First-principles data

r²SCAN run on H interstitial in amorphous Sn-Zn-O (Sn:Zn = 1:2) (remark: a learned potential made the glass; not checked against measurements; some of its traps are shallow in r2SCAN, and may ionise in a larger cell) finished: s.d. over sites of ΔE(hydride → OH next to two trapped electrons) for q = -1 = 0.30 eV